When carbon on the nitrogen site (next to 1 Nb and 1 Ta) in Ta3NbN4O4 [No. 8] (25% C doping) is calculated with PBE, the net spin moment of the cell is 1 μB and the largest spin moment on one atom is 0.277 μB.
When silicon on the aluminum site (site 1 of 3) in GaAl3O6 [No. 146] (16.7% Si doping) is calculated with PBE+D3(BJ) (remark: doubtful), the net spin moment of the cell is 0.440 μB and the largest spin moment on one atom is 0.078 μB.
We ran PBEsol on nitrogen on the oxygen site in α-quartz SiO2 [No. 152] (sublattice concentration 1/18) and found that its net spin moment of the cell is 1 μB.
We ran PBEsol+U on N substituting for O (next to 2 Zr) in Pb2ZrTiO6 [Pmm2] (8.33% N) and found that its net spin moment of the cell is 0.926 μB and its largest spin moment on one atom is 0.490 μB.
We ran PBE+D3(BJ) on a neutral antimony antisite on the selenium site (next to 3 Sb) in BiSb3Se3Te3 [No. 8] (30 atoms/cell) (remark: doubtful) and found that its net spin moment of the cell is 0.003 μB and its largest spin moment on one atom is 0.000 μB.
We ran revTPSS on a neutral phosphorus-site vacancy (site 1 of 3) in Al4P3As [No. 6] (32 atoms/cell) and found that its net spin moment of the cell is 0.999 μB and its largest spin moment on one atom is 0.084 μB.
We ran HSE06 on cadmium on the sodium site (9-fold site) in hexagonal Na3Sb [No. 194] (sublattice concentration 1/18) (remark: doubtful) and found that its net spin moment of the cell is 0.000 μB and its largest spin moment on one atom is 0.000 μB.
When neutral interstitial hydrogen in WMoSe3Te [No. 156] (24 atoms/cell) is calculated with PBE+D3(BJ) (remark: doubtful), the net spin moment of the cell is 0.198 μB and the largest spin moment on one atom is 0.039 μB.
We ran PBEsol on germanium on the nitrogen site in soda niter (NaNO3) (12.5% Ge doping) and found that its net spin moment of the cell is 0.999 μB and its largest spin moment on one atom is 0.168 μB.
When a neutral nitrogen-site vacancy (next to 3 Al and 1 Ga) in Ga2AlN3 [No. 186] (36 atoms/cell) is calculated with LDA (remark: doubtful), the net spin moment of the cell is 0.001 μB and the largest spin moment on one atom is 0.000 μB.
When a neutral F interstitial in Bi2FeAlO6 [R3] (30-atom cell) is calculated with PBE, the net spin moment of the cell is 14 μB and the largest spin moment on one atom is 3.951 μB.
We ran r²SCAN on a neutral gallium interstitial in Cu2ScGaO4 [No. 164] (32 atoms/cell) (remark: doubtful) and found that its net spin moment of the cell is 0.125 μB and its largest spin moment on one atom is 0.037 μB.
We ran LDA on bismuth on the sulfur site (site 1 of 3) in W4Se5S3 [No. 8] (sublattice concentration 1/6) (remark: doubtful: the moment doesn't fit the electron count, so bands are partly filled on this k-mesh) and found that its net spin moment of the cell is 0.735 μB and its largest spin moment on one atom is 0.104 μB.
We ran BLYP on boron on the silicon site in HfSiO4 [No. 216] (sublattice concentration 1/4) and found that its net spin moment of the cell is 1 μB and its largest spin moment on one atom is 0.173 μB.
We ran LDA on oxygen on the nitrogen site (site 2 of 2) in beta-Si3N4 (sublattice concentration 1/16) (remark: doubtful) and found that its net spin moment of the cell is 0.033 μB and its largest spin moment on one atom is 0.003 μB.
When P substituting for O (site 3 of 3) in Na14Mn2O9 [P-3] (1 in 9) is calculated with PBEsol, the net spin moment of the cell is 8.997 μB and the largest spin moment on one atom is 3.736 μB.
When a neutral cesium antisite on the rubidium site in CsRbKCrF6 [No. 216] (40 atoms/cell) is calculated with r²SCAN, the net spin moment of the cell is 12 μB and the largest spin moment on one atom is 2.846 μB.
We ran r²SCAN on a neutral lead-site vacancy in SnPb2Si3Ge6 [No. 157] (36 atoms/cell) (remark: doubtful) and found that its net spin moment of the cell is 0.250 μB and its largest spin moment on one atom is 0.035 μB.
We ran PBE+D3(BJ) on antimony on the germanium site in GeSiO4 [No. 5] (sublattice concentration 1/6) and found that its net spin moment of the cell is 1 μB and its largest spin moment on one atom is 0.469 μB.
We ran PBE on a neutral arsenic-site vacancy (site 1 of 3) in Ga6PAs3Sb2 [No. 156] (36 atoms/cell) (remark: doubtful) and found that its net spin moment of the cell is 0.351 μB and its largest spin moment on one atom is 0.043 μB.
When C substituting for N in BN [F-43m] (1 in 27) is calculated with r2SCAN+D4 (remark: doubtful: the moment doesn't fit the electron count, so bands are partly filled on this k-mesh), the net spin moment of the cell is 0.764 μB and the largest spin moment on one atom is 0.137 μB.
When a neutral scandium-site vacancy in Y2Sc2InN5 [No. 166] (30 atoms/cell) is calculated with TPSS (remark: doubtful: the moment doesn't fit the electron count, so bands are partly filled on this k-mesh), the net spin moment of the cell is 2.03 μB and the largest spin moment on one atom is 0.258 μB.
We ran PBEsol on antimony on the germanium site (site 1 of 5) in Si7Ge5N16 [No. 1] (sublattice concentration 1/5) and found that its net spin moment of the cell is 0.998 μB and its largest spin moment on one atom is 0.214 μB.
When a neutral arsenic interstitial in Al2AsSb [No. 156] (48 atoms/cell) is calculated with r²SCAN (remark: doubtful), the net spin moment of the cell is 0.110 μB and the largest spin moment on one atom is 0.015 μB.
When oxygen on the fluorine site in alpha-quartz BeF2 (5.56% O doping) is calculated with r²SCAN, the net spin moment of the cell is 1 μB and the largest spin moment on one atom is 0.747 μB.
When bismuth on the tin site in SnSiO4 [No. 65] (sublattice concentration 1/4) is calculated with PBEsol (remark: doubtful), the net spin moment of the cell is 0.250 μB and the largest spin moment on one atom is 0.057 μB.
When antimony on the selenium site (site 2 of 3) in InGa3TeSe3 [No. 156] (sublattice concentration 1/12) is calculated with r2SCAN+D3(BJ) (remark: doubtful: the moment doesn't fit the electron count, so bands are partly filled on this k-mesh), the net spin moment of the cell is 0.779 μB and the largest spin moment on one atom is 0.212 μB.
We ran PBEsol on mercury on the aluminum site in CsAlO2 [No. 141] (biaxial ε∥ = -1% on (001), doping level 1/8) and found that its net spin moment of the cell is 1 μB and its largest spin moment on one atom is 0.122 μB.
When a neutral Si vacancy (next to 3 Ge and 1 Si) in GeSi3 [P3m1] (36-atom cell) is calculated with r²SCAN (remark: doubtful), the net spin moment of the cell is 0.500 μB and the largest spin moment on one atom is 0.152 μB.
When selenium on the iodine site (2-fold site) in a sheet of TeI (sublattice concentration 1/16) is calculated with HSE03 (remark: doubtful), the net spin moment of the cell is 1 μB.
We ran r²SCAN on a neutral indium-site vacancy in In2AsP [No. 115] (32 atoms/cell) (remark: doubtful: the moment doesn't fit the electron count, so bands are partly filled on this k-mesh) and found that its net spin moment of the cell is 1.846 μB and its largest spin moment on one atom is 0.164 μB.
When a neutral phosphorus interstitial in Ga4PAs3 [No. 38] (32 atoms/cell) is calculated with PBE+D3 (remark: doubtful), the net spin moment of the cell is 0.333 μB and the largest spin moment on one atom is 0.110 μB.